1. CuAu-type InGaAs2, Te(As)–Zn(Ga), net charge 0 e, In/Ga ordering on alternate (001) planes, unlike the near-random real alloy: r2SCAN 2-atom average of the As net atomic charge (Bader) at 3.0 Å from the defect center -0.71 e, Bader charge of one As atom 3.2 Å from the defect center -0.70 e, Bader charge of one Ga atom 3.5 Å from the defect center 0.67 e, 2-atom average of the In net atomic charge (Bader) at 3.5 Å from the defect center 0.70 e, 2-atom average of the Ga net atomic charge (Bader) at 4.3 Å from the defect center 0.68 e, 2-atom average of the As net atomic charge (Bader) at 4.3 Å from the defect center -0.69 e